First-principles data

At the revPBE+D3(BJ) level, hexagonal Li<sub>3</sub>P (ε<sub>biax</sub> = +1% in the (0001) plane) shows a frequency of the lowest Γ-point optical mode (negative values denote imaginary frequencies) of 135.4 cm⁻¹.
According to GGA-PBEsol, NbSF2 (space group P4/mmm) (-4.5% biaxial strain in the (001) plane) has a frequency of the lowest Γ-point optical mode (negative values denote imaginary frequencies) of 157.7 cm⁻¹.
At the SevenNet-l3i5+D3(BJ) (machine-learned potential) level, ZnMgGe<sub>2</sub>O<sub>6</sub> (space group Pmc2<sub>1</sub>) shows a frequency of the lowest Γ-point optical mode (negative values denote imaginary frequencies) of 51.86 cm⁻¹.
According to MACE-MPA-0 (machine-learned potential), Ta<sub>2</sub>LiNaS<sub>6</sub> (space group R3) has a frequency of the lowest Γ-point optical mode (negative values denote imaginary frequencies) of 61.70 cm⁻¹.
According to rigid-ion Morse (force field), alpha-quartz GeO<sub>2</sub> (space group P3<sub>2</sub>21) has a frequency of the lowest Γ-point optical mode (negative values denote imaginary frequencies) of 102.7 cm⁻¹.
According to GGA-PBE, Nb2S5 (space group Cmmm) has a frequency of the lowest Γ-point optical mode (negative values denote imaginary frequencies) of -113.7 cm⁻¹.
According to r²SCAN, Si2CGe (space group I-42d) (+2% biaxial strain in the (001) plane) has a frequency of the lowest Γ-point optical mode (negative values denote imaginary frequencies) of 164.1 cm⁻¹.
At the GGA-PBEsol level, Al<sub>2</sub>PAs (space group R3m) ((0001) in-plane biaxial strain of +1%, no out-of-plane cell relaxation) shows a frequency of the lowest Γ-point optical mode (negative values denote imaginary frequencies) of 87.28 cm⁻¹ and an average high-frequency dielectric constant of 8.977.
At the SevenNet-0 (machine-learned potential) level, Zn<sub>3</sub>Mg<sub>2</sub>O<sub>5</sub> (space group Imm2) shows a frequency of the lowest Γ-point optical mode (negative values denote imaginary frequencies) of 85.50 cm⁻¹.
Measurements on SnO2 (cassiterite (rutile), P42/mnm) find a size of the birefringence of 0.097 (at 589 nm). Measurements on SnO2 (rutile, P42/mnm) find an electronic permittivity of 4 and a refractive index of 2 (approximate). According to GGA-PBEsol, SnO<sub>2</sub> (space group Fd-3m) has a frequency of the lowest Γ-point optical mode (negative values denote imaginary frequencies) of -129.7 cm⁻¹, an average high-frequency dielectric constant of 2.709, a mean long-wavelength refractive index of 1.646 and an optical birefringence (extraordinary minus ordinary) of 0.000.
According to SevenNet-l3i5 (machine-learned potential), K2Nb2O3Se3 (space group R3m) has a frequency of the lowest Γ-point optical mode (negative values denote imaginary frequencies) of -51.54 cm⁻¹.
According to PET-OMAD-S (machine-learned potential), hcp Ti (uniaxial [0001] strain of +0.75%) has a frequency of the lowest Γ-point optical mode (negative values denote imaginary frequencies) of 133.3 cm⁻¹.
At the GGA-PBEsol level, a sheet of SnSe shows a frequency of the lowest Γ-point optical mode (negative values denote imaginary frequencies) of 21.54 cm⁻¹.
According to GGA-PBE, TaP (space group I4<sub>1</sub>md) ([100]–[001] shear strain: +3.38%) has a frequency of the lowest Γ-point optical mode (negative values denote imaginary frequencies) of 138.4 cm⁻¹.
At the PET-OMAD-S (machine-learned potential) level, GeSb<sub>2</sub>Se<sub>2</sub>Te<sub>2</sub> (space group I-4m2) shows a frequency of the lowest Γ-point optical mode (negative values denote imaginary frequencies) of -97.97 cm⁻¹.
According to rigid-ion Morse (force field), Mg<sub>2</sub>Sr<sub>2</sub>Li<sub>2</sub>O<sub>5</sub> (space group P-3m1) has a frequency of the lowest Γ-point optical mode (negative values denote imaginary frequencies) of 90.57 cm⁻¹.
According to PET-OMat-S (machine-learned potential), WTiSi<sub>4</sub> (space group F222) has a frequency of the lowest Γ-point optical mode (negative values denote imaginary frequencies) of 170.5 cm⁻¹.
According to PBE+D3(BJ), AsF<sub>5</sub> (space group I4/m) (at a pressure of 1.5 GPa) has a frequency of the lowest Γ-point optical mode (negative values denote imaginary frequencies) of -95.66 cm⁻¹, an average high-frequency dielectric constant of 2.281, a mean long-wavelength refractive index of 1.510 and an optical birefringence (extraordinary minus ordinary) of 0.087.
At the PET-OMAD-S (machine-learned potential) level, a nanosheet of PtSnSe<sub>4</sub> (under an in-plane biaxial strain of +1%) shows a frequency of the lowest Γ-point optical mode (negative values denote imaginary frequencies) of 72.24 cm⁻¹.
At the PBE+D4 level, AlGaPSb (space group R3m) shows a frequency of the lowest Γ-point optical mode (negative values denote imaginary frequencies) of 59.82 cm⁻¹.
According to PET-OMat-S (machine-learned potential), MgAuZn2 (space group Fm-3m) has a frequency of the lowest Γ-point optical mode (negative values denote imaginary frequencies) of 99.35 cm⁻¹.
According to PET-OMAD-S (machine-learned potential), CrIn<sub>6</sub>O<sub>12</sub> (space group R-3) has a frequency of the lowest Γ-point optical mode (negative values denote imaginary frequencies) of -167.8 cm⁻¹.
At the PET-OMAD-S+D3(BJ) (machine-learned potential) level, Cd<sub>2</sub>Zn<sub>2</sub>SeTe<sub>3</sub> (space group C2) shows a frequency of the lowest Γ-point optical mode (negative values denote imaginary frequencies) of 37.50 cm⁻¹.
According to PET-OMAD-S+D3(BJ) (machine-learned potential), Ti2SiN4 (space group I-42d) has a frequency of the lowest Γ-point optical mode (negative values denote imaginary frequencies) of 113.6 cm⁻¹.
At the GGA-PBE level, Mg<sub>3</sub>SSe<sub>2</sub> (space group P-6m2) shows a frequency of the lowest Γ-point optical mode (negative values denote imaginary frequencies) of -52.45 cm⁻¹.
At the GGA-PBE level, FeSeS (space group Pmn2<sub>1</sub>) shows a frequency of the lowest Γ-point optical mode (negative values denote imaginary frequencies) of 150.0 cm⁻¹.
According to PET-OMat-S (machine-learned potential), MnCr<sub>3</sub>Se<sub>4</sub> (space group P2/m) (remark: not the ground state) has a frequency of the lowest Γ-point optical mode (negative values denote imaginary frequencies) of 75.58 cm⁻¹.
According to SevenNet-0 (machine-learned potential), SnGeS<sub>3</sub>Se (space group Ima2) has a frequency of the lowest Γ-point optical mode (negative values denote imaginary frequencies) of 45.41 cm⁻¹.
At the GGA-PBEsol level, GaInSb<sub>2</sub> (space group P3m1) (ε<sub>biax</sub> = -1% in the (0001) plane) shows a frequency of the lowest Γ-point optical mode (negative values denote imaginary frequencies) of 30.00 cm⁻¹.
According to r²SCAN, Mg<sub>2</sub>SSe (space group P3m1) has a frequency of the lowest Γ-point optical mode (negative values denote imaginary frequencies) of 76.35 cm⁻¹.
According to PBE+D3(BJ), Ga<sub>3</sub>InSe<sub>2</sub>S<sub>2</sub> (space group P3m1) has a frequency of the lowest Γ-point optical mode (negative values denote imaginary frequencies) of 19.92 cm⁻¹.
At the GGA-PBE level, Pb<sub>2</sub>F<sub>2</sub>ClBr (space group P4mm) (uniaxial [100] strain of +1.5%) shows a frequency of the lowest Γ-point optical mode (negative values denote imaginary frequencies) of 14.72 cm⁻¹, an average high-frequency dielectric constant of 4.786 and a mean long-wavelength refractive index of 2.188.